Computed values

When N11 Sn1 Ti11 (P4/mmm, No. 123) is calculated with r2SCAN meta-GGA, the modulus of rigidity (G) is 105 GPa and the Young's modulus of elasticity is 270 GPa.
When Ba1 Mn2 O4 (I4₁/a, No. 88) is calculated with r2SCAN meta-GGA, the modulus of rigidity (G) is 30 GPa and the Young's modulus of elasticity is 83 GPa.